V at the Σ3 (111)[1-10] symmetric tilt grain boundary in bcc Mo, one solute atom per 0.69 nm² by r²SCAN (remark: only its sign was checked against measurements) -> Rice-Wang strengthening energy per solute atom (positive = strengthening, negative = embrittling), solute left at its as-cleaved site 0.23 eV, areal change in separation energy caused by the solute, with no solute rearrangement to other sites on the fracture surface 0.05 J/m2
CuAl₂ (θ phase) (211) twin boundary with Ta on Al sites, one impurity atom per 0.74 nm² by RPBE (remark: not checked against measurements) -> Rice-Wang strengthening energy per solute atom (positive = strengthening, negative = embrittling), solute left at its as-cleaved site 1.46 eV
Ru substituting for Si at the (103)[010] symmetric tilt grain boundary in C11b WSi2, one solute atom per 1.00 nm² by RPBE (remark: not checked against measurements) -> Δ(2γ_int) per solute atom in the Rice-Wang model, solute at its most stable site on either fracture surface (negative = embrittling) -0.34 eV
P substituting for Sc at the coincidence interface of Al₃Sc(111) with Ta-terminated WC-type TaN(0001), 1 solute per 0.87 nm², 1:4 surface unit cell match, twist angle 0°, TaN strain -1.6% and -1.6% by RPBE (remark: the same calculation in r2SCAN missed its lab check; an idealized interface, with no sites tried inside the TaN; the conductor would break within itself first) -> solute-induced change in the work of separation per solute atom in the Rice-Wang model, solute on the Al₃Sc side after fracture (negative = embrittling) 0.22 eV
Au segregant at the Ti-terminated Ru(0001)/TiN(111) coincidence interface, 1 solute per 1.01 nm², 16:13 surface unit cell match, twist angle 13.9°, TiN strain 0.3% and 0.3% by r²SCAN (remark: this method missed its lab check; an idealized interface, with no sites tried inside the TiN; the conductor would break within itself first) -> solute-induced change in the work of separation per solute atom in the Rice-Wang model, solute on the TiN side after fracture (negative = embrittling) -1.28 eV, change in work of separation per unit area, solute on the TiN fracture surface -0.20 J/m2
(101̄2) twin boundary in WC-type TaN with interstitial H, one impurity atom per 0.69 nm² by GGA-PBEsol (remark: not checked against measurements) -> Rice-Wang strengthening energy per solute atom (positive = strengthening, negative = embrittling), solute left at its as-cleaved site -0.57 eV
interfacial F at coincident Ru(0001)/low-quartz SiO₂(0001) (O-terminated), 1 solute per 0.82 nm², 13:4 surface unit cell match, twist angle 13.9°, SiO₂ strain -0.9% and -0.9% by GGA-PBEsol (remark: the same calculation in r2SCAN missed its lab check; an idealized interface, with no sites tried inside the SiO2; a lower, rearranged form isn't counted; may depend strongly on the coverage; the fracture surfaces are metastable; the bare oxygen-rich face may have a lower form) -> free-surface minus interface segregation energy per solute atom (Rice-Wang, negative = embrittling), with the solute on the Ru fracture surface -1.05 eV
Sb at the Cu(111)/Ru(0001) coincidence interface, areal solute density 1/0.72 nm⁻², commensurate 13:12 surface cells, θ = 16.1°, ε(Ru) = -2.7%, -2.7% by RPBE (remark: the same calculation in r2SCAN missed its lab check; an idealized interface, with no sites tried inside the Ru; the conductor would break within itself first) -> free-surface minus interface segregation energy per solute atom (Rice-Wang, negative = embrittling), with the solute on the Ru fracture surface -1.64 eV
ruthenium substituting for nickel at the coincidence interface of NiAl(110) with two graphene layers, a single solute atom per 1.04 nm², 9:20 in-plane cell ratio, misoriented by 30°, graphene strained 0.8%/-1.2% by rev-vdW-DF2 (remark: the same calculation in r2SCAN missed its lab check; an idealized interface, with no sites tried inside the graphene) -> solute-induced change in the work of separation per solute atom in the Rice-Wang model, solute on the NiAl side after fracture (negative = embrittling) 0.00 eV
tungsten substituted for silicon at the (114)[11̄0] symmetrical tilt grain boundary in C11b-structured MoSi₂, one impurity atom per 0.81 nm² by r²SCAN (remark: not checked against measurements; the fracture surfaces are metastable; the host has moments that may be an artifact) -> Rice-Wang strengthening energy per solute atom (positive = strengthening, negative = embrittling), solute left at its as-cleaved site 1.41 eV, areal change in separation energy caused by the solute, with no solute rearrangement to other sites on the fracture surface 0.28 J/m2, surface binding energy of the solute with respect to a substitutional site in bulk MoSi₂, solute left in place on cleavage, negative for binding -1.45 eV
interstitial C at the coincidence interface of B20 CoSi(001) with TiN(001), 1 solute per 0.77 nm², 4:9 surface unit cell match, twist angle 0°, TiN strain -2.4% and -2.4% by RPBE (remark: the same calculation in r2SCAN missed its lab check; an idealized interface, with no sites tried inside the TiN; the interface was relaxed in a higher electronic state; the host has moments that may be an artifact) -> solute-induced change in the work of separation per solute atom in the Rice-Wang model, solute on the TiN side after fracture (negative = embrittling) 1.06 eV
germanium at the coincidence interface joining the (111) face of copper to the tantalum-terminated (0001) face of trigonal Ta₂N, 1 solute per 0.72 nm², 13:9 surface unit cell match, twist angle 13.9°, Ta₂N strain -1.2% and -1.2% by RPBE (remark: the same calculation in r2SCAN missed its lab check; an idealized interface, with no sites tried inside the Ta2N; the conductor would break within itself first) -> solute-induced change in the work of separation per solute atom in the Rice-Wang model, solute on the Ta₂N side after fracture (negative = embrittling) -0.77 eV
interstitial F at the metastable form of the coincidence interface of RuAl(110) with O-terminated α-quartz SiO2(0001), 1 solute per 1.26 nm², 10:6 surface unit cell match, twist angle 0°, SiO₂ strain 1.1% and -1% by r²SCAN (remark: this method missed its lab check; an idealized interface, with no sites tried inside the SiO2; the partner has distorted; the clean interface may be only metastable; may not be fully relaxed; the host has moments that may be an artifact; the interface was relaxed in a higher electronic state; the fracture surfaces are metastable; the conductor would break within itself first; the bare oxygen-rich face may have a lower form) -> solute-induced change in the work of separation per solute atom in the Rice-Wang model, solute on the RuAl side after fracture (negative = embrittling) -0.85 eV, change in work of separation per unit area, solute on the RuAl fracture surface -0.11 J/m2
Mn-for-Al substitution at the coincidence-site-lattice interface of θ-CuAl₂(001) (Al-terminated) and α-quartz SiO₂(0001) (O-terminated), 1 solute per 1.08 nm², 3:5 surface unit cell match, twist angle 15°, SiO₂ strain 3.5% and -0.4% by GGA-PBEsol (remark: the same calculation in r2SCAN missed its lab check; an idealized interface, with no sites tried inside the SiO2; the partner has distorted; the conductor would break within itself first; the fracture surfaces are metastable; the bare oxygen-rich face may have a lower form) -> solute-induced change in the work of separation per solute atom in the Rice-Wang model, solute on the CuAl₂ side after fracture (negative = embrittling) -0.05 eV
Ag at the coincidence interface of Mo(110) with TiN(001), one solute atom per 0.84 nm², matched at 12:10 surface cells, rotated by 26.2°, TiN strained by -1.9% and -4.1% by RPBE (remark: the same calculation in r2SCAN missed its lab check; an idealized interface, with no sites tried inside the TiN; the fracture surfaces are metastable) -> solute-induced change in the work of separation per solute atom in the Rice-Wang model, solute on the TiN side after fracture (negative = embrittling) 0.32 eV
Ti segregant at the Ta-terminated Ir(111)/WC-type TaN(0001) coincidence interface, 1 solute per 1.02 nm², 16:13 surface unit cell match, twist angle 13.9°, TaN strain 2.7% and 2.7% by GGA-PBEsol (remark: the same calculation in r2SCAN missed its lab check; an idealized interface, with no sites tried inside the TaN; the conductor would break within itself first) -> solute-induced change in the work of separation per solute atom in the Rice-Wang model, solute on the TaN side after fracture (negative = embrittling) 2.61 eV
V at the coincidence interface of Cu(111) with Ti-terminated TiN(111), one solute atom per 0.66 nm², matched at 4:3 surface cells, rotated by 30°, TiN strained by -2.4% and -2.4% by GGA-PBEsol (remark: the same calculation in r2SCAN missed its lab check; an idealized interface, with no sites tried inside the TiN; the conductor would break within itself first) -> solute-induced change in the work of separation per solute atom in the Rice-Wang model, solute on the TiN side after fracture (negative = embrittling) 0.76 eV
interstitial carbon at the coincidence interface of NiAl(110) and wurtzite AlN(0001̄) with N termination, 1 solute per 0.93 nm², 8:11 surface unit cell match, twist angle 12.4°, AlN strain 3.7% and -2.7% by RPBE (remark: the same calculation in r2SCAN missed its lab check; an idealized interface, with no sites tried inside the AlN; the conductor would break within itself first; includes a transfer of charge that parted faces wouldn't have) -> solute-induced change in the work of separation per solute atom in the Rice-Wang model, solute on the AlN side after fracture (negative = embrittling) -3.08 eV
interstitial C at the Σ3 (111)[11̄0] symmetric tilt grain boundary in NiAl with the CsCl structure, one impurity atom per 0.57 nm² by r²SCAN (remark: not checked against measurements; the fracture surfaces are metastable) -> Δ(2γ_int) per solute atom in the Rice-Wang model, solute at its most stable site on either fracture surface (negative = embrittling) -0.64 eV, change in work of separation per area, solute in the most favourable surface site on either side of the fracture -0.18 J/m2, surface segregation energy from an interstitial site in bulk NiAl, solute at its most stable site on either fracture surface (negative if bound) -1.96 eV
Ni at the fcc Cu Σ13 (431)[1̄11] symmetric tilt boundary, one impurity atom per 0.98 nm² by RPBE (remark: only its sign in r2SCAN was checked against measurements) -> Δ(2γ_int) per solute atom in the Rice-Wang model, solute at its most stable site on either fracture surface (negative = embrittling) -0.01 eV
Cl occupying Si sites at the coincidence-lattice interface of tetragonal MoSi₂(110) against N-terminated TaN(0001) (WC structure), 1 solute per 0.71 nm², 4:9 surface unit cell match, twist angle 0.1°, TaN strain 2.8% and 2.5% by GGA-PBEsol (remark: the same calculation in r2SCAN missed its lab check; an idealized interface, with no sites tried inside the TaN; the fracture surfaces are metastable) -> solute-induced change in the work of separation per solute atom in the Rice-Wang model, solute on the MoSi₂ side after fracture (negative = embrittling) -4.34 eV
Ti at the coincidence interface of W(001) with TiN(001), one solute atom per 0.80 nm², matched at 8:9 surface cells, rotated by 45°, TiN strained by -0.2% and -0.2% by RPBE (remark: the same calculation in r2SCAN missed its lab check; an idealized interface, with no sites tried inside the TiN) -> free-surface minus interface segregation energy per solute atom (Rice-Wang, negative = embrittling), with the solute on the W fracture surface -0.51 eV
Hf at the symmetric [12̄10] tilt grain boundary with (101̄2) boundary plane in hcp Ru, one impurity atom per 0.69 nm² by GGA-PBEsol (remark: only its sign in r2SCAN was checked against measurements) -> Δ(2γ_int) per solute atom in the Rice-Wang model, solute at its most stable site on either fracture surface (negative = embrittling) -0.31 eV
tungsten substituting for aluminum at the Σ3 (112)[11̄0] symmetric tilt grain boundary in L1_2 Al₃Sc, one impurity atom per 1.64 nm² by r²SCAN (remark: not checked against measurements; the host has moments that may be an artifact; the cut leaves faces that lie above the crystal's plain ones) -> Δ(2γ_int) per solute atom in the Rice-Wang model, solute at its most stable site on either fracture surface (negative = embrittling) 0.57 eV, change in work of separation per area, solute in the most favourable surface site on either side of the fracture 0.06 J/m2, E(solute at its most stable site on either fracture surface) − E(solute substituted in bulk Al₃Sc) -0.12 eV
S substituted on the Ni sublattice at the Si-terminated NiSi₂(111) ‖ Si-terminated 3C-SiC(111) coincidence interface, 1 solute per 1.13 nm², 9:13 surface unit cell match, twist angle 13.9°, SiC strain 2.9% and 2.9% by r²SCAN (remark: this method missed its lab check; an idealized interface, with no sites tried inside the SiC; the conductor would break within itself first) -> solute-induced change in the work of separation per solute atom in the Rice-Wang model, solute on the NiSi₂ side after fracture (negative = embrittling) -1.59 eV, change in work of separation per unit area, solute on the NiSi₂ fracture surface -0.23 J/m2
B incorporated on the Si sublattice where Si-terminated CoSi₂(111) meets Ti(0001) in a coincidence lattice, areal solute density 1/0.86 nm⁻², commensurate 7:12 surface cells, θ = 10.9°, ε(Ti) = -2.2%, -2.2% by GGA-PBEsol (remark: the same calculation in r2SCAN missed its lab check; an idealized interface, with no sites tried inside the Ti; the partner has distorted; the fracture surfaces are metastable; may depend strongly on the coverage; the interface was relaxed in a higher electronic state; the conductor would break within itself first) -> solute-induced change in the work of separation per solute atom in the Rice-Wang model, solute on the CoSi₂ side after fracture (negative = embrittling) 0.78 eV
Mo-doped Σ3 (111)[11̄0] symmetric tilt grain boundary of fcc Ir, one impurity atom per 0.77 nm² by r²SCAN (remark: only its sign was checked against measurements) -> Δ(2γ_int) per solute atom in the Rice-Wang model, solute at its most stable site on either fracture surface (negative = embrittling) -0.26 eV, change in work of separation per area, solute in the most favourable surface site on either side of the fracture -0.05 J/m2
silver at the coincidence-lattice interface between Ru(0001) and the Si-terminated (111) face of cubic 3C-SiC, 1 solute per 0.76 nm², 4:3 surface unit cell match, twist angle 30°, SiC strain 1.4% and 1.4% by GGA-PBEsol (remark: the same calculation in r2SCAN missed its lab check; an idealized interface, with no sites tried inside the SiC; includes a transfer of charge that parted faces wouldn't have) -> solute-induced change in the work of separation per solute atom in the Rice-Wang model, solute on the SiC side after fracture (negative = embrittling) -0.95 eV
Ag at the Rh(111)‖3C-SiC(111) coincidence interface, SiC being Si-terminated, 1 solute per 0.75 nm², 4:3 surface unit cell match, twist angle 30°, SiC strain 0.7% and 0.7% by RPBE (remark: the same calculation in r2SCAN missed its lab check; an idealized interface, with no sites tried inside the SiC; the conductor would break within itself first; includes a transfer of charge that parted faces wouldn't have) -> solute-induced change in the work of separation per solute atom in the Rice-Wang model, solute on the SiC side after fracture (negative = embrittling) -1.00 eV
Mn substituting for Si at the coincidence CoSi₂–w-AlN interface (Si-terminated CoSi₂(111), N-terminated AlN(0001̄)), 1 solute per 1.10 nm², 9:13 surface unit cell match, twist angle 13.9°, AlN strain 0.7% and 0.7% by GGA-PBEsol (remark: the same calculation in r2SCAN missed its lab check; an idealized interface, with no sites tried inside the AlN; the conductor would break within itself first) -> solute-induced change in the work of separation per solute atom in the Rice-Wang model, solute on the CoSi₂ side after fracture (negative = embrittling) -0.37 eV
Cu substituting for Ir at the metastable form of the coincidence interface of IrAl(110) with O-terminated α-quartz SiO2(0001), one solute atom per 1.27 nm², matched at 10:6 surface cells, rotated by 0°, SiO2 strained by 1.4% and -0.6% by GGA-PBEsol (remark: the same calculation in r2SCAN missed its lab check; an idealized interface, with no sites tried inside the SiO2; the partner has distorted; the clean interface may be only metastable; the conductor would break within itself first; the fracture surfaces are metastable; the bare oxygen-rich face may have a lower form) -> solute-induced change in the work of separation per solute atom in the Rice-Wang model, solute on the IrAl side after fracture (negative = embrittling) 0.21 eV
Mn substituting for Co at the coincidence interface of Si-terminated CoSi2(111) with Si-terminated 3C-SiC(111), one solute atom per 1.10 nm², matched at 9:13 surface cells, rotated by 13.9°, SiC strained by 1.5% and 1.5% by GGA-PBEsol (remark: the same calculation in r2SCAN missed its lab check; an idealized interface, with no sites tried inside the SiC) -> solute-induced change in the work of separation per solute atom in the Rice-Wang model, solute on the CoSi₂ side after fracture (negative = embrittling) 0.14 eV